compound & case & method & remark & log10 rate constant (s⁻¹) at 100 °C for transfer of H from metal to oxygen forming OH, lowest-barrier path, charge state +1 & log10 rate constant (s⁻¹) at 250 °C for transfer of H from metal to oxygen forming OH, lowest-barrier path, charge state +1 & log10 rate constant (s⁻¹) at 400 °C for transfer of H from metal to oxygen forming OH, lowest-barrier path, charge state +1 \\
\hline
V_O filled by one H in amorphous In-Mg-O, In:Mg = 5:1 & site-averaged & DD-PBE0 + transition-state theory with r²SCAN prefactors & a learned potential made the glass; not checked against measurements & -1.1 & 2.9 & 5.2 \\